Simulation summary

formula & system & functional & remark & distance from the N atom to its nearest neighbour, O (charge +3) [Å] & displacement of the N atom from the lattice site (charge +3) [Å] \\
\hline
monoclinic HfO2 & point defect N_{O}, 4e Wyckoff site with mixed coordination by hafnium (3) and oxygen (1), ⟨d⟩ = 2.19 Å over all neighbours & r2SCAN meta-GGA & this charge state isn't settled & 1.28 & 0.87 \\